Computed values

crystal & space group & system & theory & remark & average Fermi velocity [×10⁵ m/s] \\
\hline
LuNiGa$_2$ & Cmcm, orthorhombic & structure optimized with r2SCAN, axes chosen so that b > c > a & r2SCAN & - & 5.99 \\
KAu$_4$Sn$_2$ & I$\bar{4}$c2, tetragonal & structure optimized with r2SCAN & r2SCAN & - & 8.36 \\
Mo6SbS8 & R-3 & r2SCAN structure & PBEsol & - & 2.01 \\
LiPt2 & Fd-3m & r2SCAN structure & r2SCAN + spin-orbit coupling & - & 6.78 \\
SrCd2 & Imma & r2SCAN structure, axes a < b < c & r2SCAN + spin-orbit coupling & - & 5.85 \\
IrGe4 & P3121 & r2SCAN structure & LAK & - & 3.80 \\
Pt$_2$ZrIn & Fm$\bar{3}$m, cubic & structure optimized with r2SCAN & PBEsol & the lattice has imaginary phonons at 295 K in one or more functionals & 6.36 \\
Lu2CoGa8 & P4/mmm & r2SCAN structure & r2SCAN & - & 7.83 \\